Simulation summary

| compound | symmetry | case | method | remark | result |
|---|---|---|---|---|---|
| vanadium nitride (VN) | #187 | vacancy-assisted Na migration, V-site substitutional–vacancy pair, vacancy also on the V site | optB86b-vdW on r²SCAN geometries | the same calculation in r2SCAN missed its lab check; a structure wasn't relaxed in its final electronic state | extrinsic diffusion activation energy (fixed vacancy concentration) 2.06 eV |
| wurtzite ZnS with Ca on 25% of the cation sites | - | stress-free, one quasi-random Zn36Ca12S48 cell, uniform polarization reversal through the layered hexagonal structure | r²SCAN+rVV10 | not checked against measurements | ferroelectric switching barrier 199.4 meV per formula unit; relative energy of the reversed state (initial state = 0, dopants not redistributed) 7.1 meV per formula unit; ferroelectric polarization P_s along c, half of the total reversal 2P_s 53.7 μC/cm² |
| reaction Cu(dmap)2* → Cu(dmap)* + dmap* on Al-terminated θ-CuAl2(001) precovered with 10.9 O per nm² | - | 1.83 nm² cell, dmap: 1-dimethylamino-2-propoxide | RPBE//rev-vdW-DF2 | this method puts whole depositions too far uphill; the surface itself rearranges; the layer rearranges into a higher form than its reference, and a lower one may exist; an adsorbed state may be short-lived; it may split as it lands; the layer rearranges into a lower form than its reference; the layer has a lower arrangement that the search missed | reaction energy for separately adsorbed reactants and products -2.21 eV |
| O vacancy with added H near the Al2O3/GaN(0001) interface | - | amorphous Al2O3 on GaN(000-1) (N face), interface no. 2, 1.1 Å from the interface into the Al2O3 | HSE06 | one site in one model; one charge is only metastable; the passivant doesn't stay bonded at the defect; includes a wider rearrangement of the stack; its depth differs with its charge; this method missed its lab check | ε(+1/0) − E_VBM, GaN 3.68 eV; ε(+1/-1) − E_VBM, GaN 3.41 eV |
| an As dangling bond (backed by two Ga) near the interface of Al2O3 on As-terminated GaAs(001) | - | 0.7 Å into the GaAs from interface 1, the upper As-terminated (001) face of GaAs against Al2O3, total charge 0, reaction: As-H → bare As + H on a nearby anion | HISS | one path at one site in one model; not checked against measurements | activation energy of the forward reaction 1.53 eV |
| polar Pca2₁ phase of Hf0.5Zr0.5O2 with 3.12 cat.% Sr and 3.12 cat.% W | - | fully relaxed, one Hf15Zr15SrWO64 SQS, lowest unconstrained polarization switching pathway found for 32 f.u. | r²SCAN+rVV10 | not checked against measurements; its saddle is one of uniform reversal | ferroelectric switching barrier 31.1 meV per formula unit |
| Co-segregated Rh(111)/TiN(001) coincidence interface | - | interfacial solute density of one atom per 1.00 nm², 16:11 surface cells in coincidence at 4.3°, TiN side strained by 2.4% and -0.8% | RPBE | the same calculation in r2SCAN missed its lab check; an idealized interface, with no sites tried inside the TiN | Δ(2γ_int) per solute atom in the Rice-Wang model, solute on the TiN fracture surface (negative = embrittling) 2.54 eV |
| MgZnO2 (Pmc2₁) with 3.12% Mo on the Mg site, 6.6×10²⁰ Mo atoms/cm³ | - | ordered alloy, periodic array of neutral dopants, at the undoped r2SCAN lattice, site symmetry 1, no spin-orbit coupling | TASK on r²SCAN geometries | not checked against measurements; another form is close in energy, and other methods may prefer it; dopant states pin the Fermi level, so the carrier count is an estimate | calculated ⟨E_IB⟩ − E_V of the lowest majority-spin gap impurity band 2.17 eV; calculated lower edge of the lowest majority-spin in-gap impurity band relative to the VBM 2.17 eV; calculated upper edge of the lowest majority-spin in-gap impurity band above the VBM 2.18 eV; occupancy f of the lowest majority-spin impurity band (IB) in the gap 100 %; Mo weight of the lowest majority-spin impurity band in the band gap 78 %; percentage of the lowest majority-spin in-gap impurity band on the neighbors of Mo 15 % |
| amorphous InGaZnO4 (cooled at 270 K/ps) | - | O atom (bonded to 1 In, 1 Ga and 1 Zn; to 1 In, 1 Ga and 2 Zn without the defect; 3.72 Å from the defect) at interstitial H (charge +1; as a hydroxyl; nearest metals Zn at 2.3 Å, Zn at 2.5 Å, Ga at 2.7 Å, Ga at 3.0 Å and In at 3.0 Å) | HSE06 on r²SCAN geometries | such values missed their lab check; a learned potential made the glass | C_Q(¹⁷O) 3.56 MHz |
| amorphous InGaO_x (In/Ga = 1/5) | - | Ga atom (bonded to 4 O; 2.67 Å from the defect) at interstitial H (charge -1; as H on metal; nearest metals Ga at 1.6 Å, Ga at 1.7 Å, Ga at 2.7 Å, Ga at 3.1 Å and Ga at 3.1 Å) | LAK on r²SCAN geometries | such values missed their lab check; a learned potential made the glass; usually not the lowest form at this charge | ⁷¹Ga NMR quadrupolar coupling parameter C_Q 17.6 MHz |
| amorphous In-Ga-Zn oxide (In:Ga:Zn = 1:2:1) | - | Zn atom (bonded to 3 O; to 4 O without the defect; 2.60 Å from the defect) at interstitial H (charge -1; as H on metal; nearest metals Ga at 1.6 Å, Zn at 2.2 Å, Zn at 2.6 Å, Ga at 3.1 Å and Ga at 3.2 Å) | LAK on r²SCAN geometries | such values missed their lab check; a learned potential made the glass; usually not the lowest form at this charge; includes a lasting rearrangement of the glass | ⁶⁷Zn C_Q 46.4 MHz |
| one boron atom introduced into the amorphous W2N structure | - | in one cell, highest saddle point of the easiest endless diffusion path, with W neighbours at 1.99, 2.09, 2.16 and 2.21 Å, ZPE neglected | PBEsol on rescaled r²SCAN geometries | not checked against measurements; for H in metallic glasses such barriers are mostly above the measured ones; a learned potential made the glass | permeation activation energy per atom, referred to the α-rhombohedral B reference state 2.04 eV |
| threefold-coordinated Ge atom bonded to three Si atoms near the interface of strain-relaxed Si0.75Ge0.25(001) with SiO2 | - | 0.5 Å into the Si0.75Ge0.25 from interface 2, total charge 0, reaction: Ge• + HF → Ge-F + H | RPBE | one path at one site in one model; not checked against measurements | activation energy of the forward reaction 2.06 eV; reverse activation energy 0.26 eV; reaction energy ΔE_r (E_FS − E_IS) 1.80 eV |
| Ta | P42/mnm | Pd on Ta's site, the lowest of the inequivalent sites | r2SCAN | - | q_Bader(Pd) -1.56 e; local magnetic moment on Pd 0 Bohr magnetons; V_rel -5.1 Å³; nearest Pd–Ta separation 2.66 Å |
| amorphous SiO_x (x = 1.5) in a supercell of composition Si44O66 | - | one triplet O2 molecule | PBE0-D3(BJ) on r²SCAN+rVV10 geometries | not checked against measurements; the glass is a bond-switching model; the search can miss sites where the gas takes an electron or reacts | incorporation energy at the lowest-energy site (relative to the isolated gas species, negative if bound, median of 5 supercells) -0.19 eV |
| tantalum diboride (TaB2) | #191 | interstitial vanadium diffusion | r2SCAN | not checked against measurements; the ideal crystal is unstable in this method | barrier to migration parallel to the (001) plane 2.22 eV; 3D migration barrier 2.42 eV; dissolution energy of V at the rate-limiting saddle point (reference: bulk vanadium) 9.91 eV; ΔE (true interstitial − most stable form, on a host atom's site) 1.65 eV; direct interstitial hopping barrier (no intermediate substitutional configuration) 0.57 eV |